{"formula": "Sc4Si3GeO14", "sg": "R-3m", "xc": "HSE06 hybrid DFT", "remark": "doubtful: it includes the strain energy of another functional's geometry", "mixing energy relative to Sc2Si2O7 and Sc2Ge2O7 in the Fd-3m structure [meV per atom]": 1.620}